r2SCAN+rVV10 gives wurtzite Al0.75Sc0.25N with Ca on 4.17% of the cation sites and Zr on 4.17% of the cation sites (stress-free, one quasi-random Al32Sc12Zr2Ca2N48 cell) an open-circuit longitudinal sound velocity along the c axis of 8.86 km s⁻¹.